Simulation summary

We ran PBEsol on r2SCAN geometries on the recoil ejection of HfBr from the surface of rearranged form of bare monoclinic HfO2(001), then modified (O replaced by 2 Br: 2.8 per nm²) (kick along the outward normal to the group HfBr as a whole, which has 3 Hf-O and 1 Hf-Br bonds to the surface and whose Hf lies 2.47 Å below the highest atom, 1.06 nm² cell at 0 K) (remark: not checked against measurements) and found that its energy cost of removing a neutral HfBr group with both fragment and surface held rigid is 17.64 eV. We ran r2SCAN on Hf_In-Zn_In in bixbyite indium oxide (in its lowest form at each charge) (remark: not checked against measurements) and found that its P_min (q = 0), lowest principal value of the elastic dipole tensor Pij (P > 0 for expansion) is -7.2 eV, its median of the three elastic dipole tensor eigenvalues for the defect with charge 0 (positive when the crystal tends to expand) is -5.8 eV and its elastic dipole tensor, max. principal value (q = 0, > 0 for expansion) is -5.6 eV. We ran ωB97M-V with measured sublimation enthalpies and rev-vdW-DF2's formation energy of the solid on the reaction 13 Al(CH3CH(CH2)CH3)3(g) + 9 Cu(P(CH3)3)(acac)(g) → Cu9Al4(s) + 9 Al(CH3CH(CH2)CH3)2(acac)(g) + 21 CH3C(CH2)CH3(g) + 9 P(CH3)3(g) + 21/2 H2(g) (acac: acetylacetonate) (remark: this method missed its lab check) and found that its ΔrH(298 K) is -10.01 eV. We ran RPBE on r2SCAN geometries on dissolved Sn in NbAl3 [I4/mmm] (rich limits set by the pure elements or spontaneous vacancies, ignoring other compounds) (remark: the same calculation in r2SCAN missed its lab check) and found that its Q (V_Al mechanism, equilibrium, Nb-rich, from the most stable site) is 2.06 eV and its equilibrium activation energy Q for diffusion via Al vacancies in the Al-rich limit, measured from its lowest-energy site is 2.61 eV. We ran rev-vdW-DF2 on the decomposition of surface-bound CHCHCCH to surface-bound C2H2 and CHC on aluminum-terminated NiAl(100) and found that its transition-state C–C bond length for the bond being broken is 2.07 Å, its magnitude of the imaginary frequency at the transition state in the rigid-slab approximation is 386 cm^-1, its net QTAIM charge on the adsorbate in the transition state is -3.90 e and its zero-point energy contribution to the forward activation barrier is -0.08 eV. When the elementary step CH2CH* + * → CH2* + CH* on Rh(100) is calculated with r2SCAN+rVV10//rev-vdW-DF2 (remark: not checked against measurements), the energy change of the surface reaction, each species adsorbed on its own is -0.52 eV. We ran optB88-vdW//rev-vdW-DF2 on CH3OH(ads) → CH3O(ads) + H(ads) on Ru(0001) at a CH2CHCHCH2 precoverage of 2.0 nm⁻² (1.02 nm² cell) (remark: the same calculation in rev-vdW-DF2 missed its lab check on clean surfaces' barriers; any barrier to entering the layer is left out) and found that its apparent activation barrier, referenced to the gas-phase reactant is -0.04 eV. We ran harmonic transition-state theory on optB88-vdW//rev-vdW-DF2 on the reaction Al(CH3CH(CH2)CH3)(iPr-amd)* → Al(CH3CH(CH2)CH3)* + iPr-amd* on Al/Cu-terminated η2-CuAl(001) (axes b < c < a) (iPr-amd: N,N'-diisopropylacetamidinate) (remark: the same calculation in rev-vdW-DF2 missed its lab check on barriers) and found that its 200 °C forward rate constant, log10(k/s⁻¹) is 3.1, its 300 °C forward rate constant, log10(k/s⁻¹) is 5.1, its 400 °C forward rate constant, log10(k/s⁻¹) is 6.4 and its log10 of the backward rate constant in site⁻¹ s⁻¹ at 300 °C and unit coverages is 5.7.